DFT results

CHGNet 0.3.0 (machine-learned potential) predicts that A15 V<sub>3</sub>Pt (-1.5% uniaxial strain along [110]) has a lowest optical phonon at the zone centre (negative if imaginary) of -54.00 cm⁻¹.
PET-OMAD-S (machine-learned potential) predicts that PtSe (P4<sub>2</sub>/mmc) has a bulk modulus of 105 GPa.
r2SCAN meta-GGA gives InAl<sub>2</sub>As<sub>3</sub> (Imm2) (remark: without LO-TO splitting) a highest zone-center phonon frequency of 356 cm⁻¹.
PET-OMAD-S (machine-learned potential) gives MoPd<sub>2</sub> (I4/mmm) a formation energy of 0.0 eV per atom.
DFT (PBEsol) predicts that Na2ZnSnSTe3 (Cm) has a formation energy of -0.5 eV per atom.
r2SCAN meta-GGA predicts that TiHf<sub>3</sub>Mo<sub>2</sub>C<sub>3</sub> (P3m1) (on the lattice of TiNb3Mo2C3) has a mean distance to the nearest neighbour of 2.156 Å and a mean distance from the Hf site to its 3 nearest neighbours of 2.208 Å.
As measured, Cr2S3 (β, R-3) has an ordered moment of 1.82 μB (for Cr, 4.2 K, Cr III site). AM05 gives Cr<sub>2</sub>S<sub>3</sub> (R-3c) a largest spin moment on one atom of 2.980 μB.
r2SCAN+rVV10+SOC predicts that ScSi (Cmcm) (on the lattice of YSi) has a density of states within about 0.2 eV of the Fermi level of 0.560 states/eV per atom and a mean Fermi velocity of 4.070 10⁵ m/s.